Task: estimate the r²SCAN result for an O atom (bonded to 2 Ga and 2 Zn; 3.58 Å from the defect) at an O vacancy (charge 0; the missing O was bonded to 1 In, 2 Ga and 1 Zn; nearest metals In at 1.6 Å, Ga at 2.0 Å, Zn at 2.1 Å, Ga at 2.2 Å and Zn at 3.6 Å) in amorphous InGaZnO_x (In/Ga/Zn molar ratio 1/3/2) (remark: such values missed their lab check; a learned potential made the glass).
Answer: quadrupole coupling C_Q of ¹⁷O 2.99 MHz and field-gradient asymmetry η 0.27

Task: estimate the LAK on r2SCAN geometries result for an O atom (bonded to 3 In and 1 Zn; 3.23 Å from the defect) at an O vacancy (charge +2; the missing O was bonded to 2 In and 1 Zn; nearest metals In at 2.4 Å, Zn at 2.6 Å, In at 2.8 Å, In at 3.0 Å and In at 3.1 Å) in a-InZnO (In:Zn = 2:1) (remark: such values missed their lab check; a learned potential made the glass).
Answer: quadrupole coupling C_Q of ¹⁷O 1.92 MHz

Q: What does r²SCAN give for an O atom (bonded to 2 In, 1 Ga and 1 Zn; 3.05 Å from the defect) at an O vacancy holding one H (charge +1; as H on metal; the missing O was bonded to 1 In and 2 Ga; nearest metals Ga at 1.7 Å, Ga at 2.1 Å, In at 2.5 Å, Ga at 3.0 Å and Zn at 3.6 Å) in amorphous In-Ga-Zn oxide (In:Ga:Zn = 3:2:1) (remark: such values missed their lab check; a learned potential made the glass; the sign means little, as η is near 1)?
A: The quadrupole coupling C_Q of ¹⁷O is 1.97 MHz and the field-gradient asymmetry η is 0.91.

Q: What does HSE06 on r2SCAN geometries give for an O atom (bonded to 2 In and 1 Ga; 3.80 Å from the defect) at interstitial H (charge -1; as a hydroxyl; nearest metals Ga at 2.5 Å, In at 2.6 Å, In at 2.7 Å, Ga at 2.8 Å and In at 3.5 Å) in a-InGaO (In:Ga = 2:1) (remark: such values missed their lab check; a learned potential made the glass; it may ionize in a larger cell; metals trap two of the electrons, and in HSE06 such forms are almost never as stable as charge +1; the sign means little, as η is near 1)?
A: The quadrupole coupling C_Q of ¹⁷O is -4.92 MHz.

Task: estimate the r²SCAN result for an O atom (bonded to 2 In and 2 Zn; 2.45 Å from the defect) at interstitial H (charge +1; as a hydroxyl; nearest metals Zn at 2.5 Å, Zn at 2.5 Å, Zn at 2.5 Å, Zn at 2.6 Å and Zn at 2.8 Å) in amorphous In-Ga-Zn oxide (In:Ga:Zn = 5:1:6) (remark: such values missed their lab check; a learned potential made the glass; includes a lasting rearrangement of the glass).
Answer: quadrupole coupling C_Q of ¹⁷O -1.95 MHz and field-gradient asymmetry η 0.62

Q: What does HSE06 on r2SCAN geometries give for an O atom (bonded to 3 In and 1 Zn at 1.98 to 2.24 Å) in amorphous In-Zn oxide (In:Zn = 1:1) (defect-free, quenched sample 6) (remark: such values missed their lab check; a learned potential made the glass)?
A: The quadrupole coupling C_Q of ¹⁷O is 2.51 MHz.

Task: estimate the r²SCAN result for an O atom (bonded to 1 In and 2 Ga; 3.44 Å from the defect) at interstitial H (charge +1; as a hydroxyl; nearest metals Ga at 2.4 Å, Ga at 2.4 Å, Ga at 3.0 Å, Ga at 3.1 Å and In at 3.4 Å) in amorphous In-Ga oxide (In:Ga = 1:2) (remark: such values missed their lab check; a learned potential made the glass).
Answer: quadrupole coupling C_Q of ¹⁷O -5.12 MHz and field-gradient asymmetry η 0.68

Q: What does r²SCAN give for an O atom (bonded to 1 In, 2 Ga and 1 Zn at 1.87 to 2.25 Å) in amorphous InGaZnO_x (In/Ga/Zn molar ratio 1/1/4) (defect-free, melt-quenched sample 6) (remark: such values missed their lab check; a learned potential made the glass)?
A: The quadrupole coupling C_Q of ¹⁷O is 2.03 MHz and the field-gradient asymmetry η is 0.84.

Task: estimate the HSE06 on r2SCAN geometries result for an O atom (bonded to 3 In; to 4 In without the defect; 3.02 Å from the defect) at an O vacancy (charge 0; the missing O was bonded to 4 In; nearest metals In at 1.9 Å, In at 2.1 Å, In at 2.3 Å, In at 2.8 Å and In at 3.9 Å) in amorphous In2O3 (remark: such values missed their lab check; a learned potential made the glass; the structure isn't a minimum in HSE06; it may ionize in a larger cell).
Answer: quadrupole coupling C_Q of ¹⁷O 5.09 MHz

Task: estimate the HSE06 on r2SCAN geometries result for an O atom (bonded to 3 Ga; 3.78 Å from the defect) at an O vacancy holding two H (charge 0; as two H on metals; the missing O was bonded to 3 Ga and 1 Zn; nearest metals Ga at 1.7 Å, Ga at 2.0 Å, Ga at 2.4 Å, Zn at 2.7 Å and Ga at 3.5 Å) in amorphous InGaZnO_x (In/Ga/Zn molar ratio 1/4/1) (remark: such values missed their lab check; a learned potential made the glass).
Answer: quadrupole coupling C_Q of ¹⁷O 6.16 MHz

Task: estimate the r²SCAN result for an O atom (bonded to 1 Ga and 3 Zn at 1.94 to 2.15 Å) in amorphous Ga-Zn oxide (Ga:Zn = 1:1) (defect-free, quenched sample 8) (remark: such values missed their lab check; a learned potential made the glass).
Answer: quadrupole coupling C_Q of ¹⁷O 2.42 MHz and field-gradient asymmetry η 0.65

Q: What does r²SCAN give for an O atom (bonded to 1 Ga and 2 Zn; 2.66 Å from the defect) at interstitial H (charge -1; as H on metal; nearest metals Ga at 1.6 Å, Zn at 1.7 Å, Zn at 2.8 Å, Ga at 3.1 Å and Zn at 3.4 Å) in a-GaZnO (Ga:Zn = 1:2) (remark: such values missed their lab check; a learned potential made the glass; usually not the lowest form at this charge; includes a lasting rearrangement of the glass)?
A: The quadrupole coupling C_Q of ¹⁷O is 4.91 MHz and the field-gradient asymmetry η is 0.60.

Q: What does LAK on r2SCAN geometries give for an O atom (bonded to 3 In; 3.08 Å from the defect) at an O vacancy (charge 0; the missing O was bonded to 2 In and 2 Zn; nearest metals In at 1.6 Å, Zn at 1.9 Å, In at 2.2 Å, Zn at 2.7 Å and In at 3.8 Å) in a-InZnO (In:Zn = 5:1) (remark: such values missed their lab check; a learned potential made the glass; it may ionize in a larger cell)?
A: The quadrupole coupling C_Q of ¹⁷O is 4.42 MHz.

Q: What does HSE06 on r2SCAN geometries give for an O atom (bonded to 3 Ga at 1.83 to 1.89 Å) in amorphous InGaZnO_x (In/Ga/Zn molar ratio 2/3/1) (defect-free, melt-quenched sample 8) (remark: such values missed their lab check; a learned potential made the glass)?
A: The quadrupole coupling C_Q of ¹⁷O is 6.01 MHz.

Task: estimate the r²SCAN result for an O atom (bonded to 1 In, 1 Ga and 1 Zn; 2.54 Å from the defect) at an O vacancy with one H 2.2 Å away (charge -1; as H on metal; the missing O was bonded to 1 In, 1 Ga and 2 Zn; the metals nearest to the vacant site are Ga at 1.7 Å, Zn at 1.8 Å, Zn at 2.3 Å, In at 2.4 Å and Zn at 2.9 Å) in InGaZnO4 quenched into the amorphous state at 3 K ps⁻¹ (remark: such values missed their lab check; a learned potential made the glass; metals trap two of the electrons, and in HSE06 such forms are almost never as stable as charge +1).
Answer: quadrupole coupling C_Q of ¹⁷O 5.21 MHz and field-gradient asymmetry η 0.75

Q: What does r²SCAN give for an O atom (bonded to 1 In, 1 Ga and 1 Zn at 1.81 to 2.11 Å) in amorphous InGaZnO_x (In/Ga/Zn molar ratio 3/1/1) (defect-free, melt-quenched sample 6) (remark: such values missed their lab check; a learned potential made the glass)?
A: The quadrupole coupling C_Q of ¹⁷O is 5.75 MHz and the field-gradient asymmetry η is 0.41.

Task: estimate the r²SCAN result for an O atom (bonded to 1 In, 1 Ga and 1 Zn; 2.85 Å from the defect) at interstitial H (charge -1; as H on metal; nearest metals Ga at 1.6 Å, In at 2.1 Å, Zn at 2.9 Å, Zn at 3.4 Å and Zn at 3.4 Å) in amorphous InGaZnO_x (In/Ga/Zn molar ratio 1/2/1) (remark: such values missed their lab check; a learned potential made the glass; usually not the lowest form at this charge; includes a lasting rearrangement of the glass).
Answer: quadrupole coupling C_Q of ¹⁷O 5.11 MHz and field-gradient asymmetry η 0.54

Task: estimate the HSE06 on r2SCAN geometries result for an O atom (bonded to 3 Ga; 2.88 Å from the defect) (the higher in coupling of 2 such) at an O vacancy holding two H (charge 0; as two H on metals; the missing O was bonded to 3 Ga; nearest metals Ga at 1.9 Å, Ga at 1.9 Å, Ga at 2.1 Å, Ga at 3.1 Å and Ga at 3.6 Å) in amorphous In-Ga oxide (In:Ga = 1:5) (remark: such values missed their lab check; a learned potential made the glass).
Answer: quadrupole coupling C_Q of ¹⁷O 6.20 MHz

Task: estimate the HSE06 on r2SCAN geometries result for an O atom (bonded to 4 Zn at 1.91 to 2.05 Å) in a-InZnO (In:Zn = 1:5) (defect-free, melt-quenched sample 4) (remark: such values missed their lab check; a learned potential made the glass).
Answer: quadrupole coupling C_Q of ¹⁷O 1.86 MHz

Task: estimate the r²SCAN result for an O atom (bonded to 2 In and 2 Zn; 2.84 Å from the defect) at interstitial H (charge -1; as a hydroxyl; nearest metals Zn at 2.5 Å, Zn at 2.5 Å, Zn at 2.7 Å, Ga at 2.8 Å and In at 3.1 Å) in amorphous InGaZnO_x (In/Ga/Zn molar ratio 1/1/2) (remark: such values missed their lab check; a learned potential made the glass; it may ionize in a larger cell; metals trap two of the electrons, and in HSE06 such forms are almost never as stable as charge +1; includes a lasting rearrangement of the glass; the sign means little, as η is near 1).
Answer: quadrupole coupling C_Q of ¹⁷O -1.68 MHz and field-gradient asymmetry η 0.93

Q: What does LAK on r2SCAN geometries give for an O atom (bonded to 2 Ga and 1 Zn; 3.58 Å from the defect) at interstitial H (charge -1; as H on metal; nearest metals Ga at 1.5 Å, Zn at 2.4 Å, Ga at 2.5 Å, Ga at 2.9 Å and Ga at 3.3 Å) in amorphous Ga-Zn oxide (Ga:Zn = 2:1) (remark: such values missed their lab check; a learned potential made the glass; usually not the lowest form at this charge)?
A: The quadrupole coupling C_Q of ¹⁷O is 2.97 MHz.

Q: What does HSE06 on r2SCAN geometries give for an O atom (bonded to 3 Ga; 3.24 Å from the defect) at an O vacancy (charge 0; the missing O was bonded to 3 Ga; nearest metals Ga at 1.6 Å, Ga at 1.6 Å, Ga at 2.7 Å, Ga at 3.1 Å and Ga at 3.6 Å) in amorphous Ga2O3 (a-Ga2O3) (remark: such values missed their lab check; a learned potential made the glass)?
A: The quadrupole coupling C_Q of ¹⁷O is 6.67 MHz.

Q: What does HSE06 on r2SCAN geometries give for an O atom (bonded to 1 In, 2 Ga and 1 Zn; 3.18 Å from the defect) at two interstitial H from a split H2 (charge 0; as one H on metal and a hydroxyl; the metals nearest to either H are Zn at 1.7 Å, Zn at 1.8 Å, Ga at 2.3 Å, Zn at 2.5 Å and In at 2.7 Å) in amorphous InGaZnO_x (In/Ga/Zn molar ratio 1/3/6) (remark: such values missed their lab check; a learned potential made the glass)?
A: The quadrupole coupling C_Q of ¹⁷O is -2.24 MHz.

Q: What does r²SCAN give for an O atom (bonded to 1 In and 3 Zn; 3.22 Å from the defect) at interstitial H (charge -1; as H on metal; nearest metals Zn at 1.7 Å, Zn at 1.7 Å, Zn at 2.6 Å, Zn at 2.7 Å and Zn at 3.0 Å) in amorphous In-Ga-Zn oxide (In:Ga:Zn = 2:1:3) (remark: such values missed their lab check; a learned potential made the glass; usually not the lowest form at this charge; includes a lasting rearrangement of the glass)?
A: The quadrupole coupling C_Q of ¹⁷O is -1.33 MHz and the field-gradient asymmetry η is 0.28.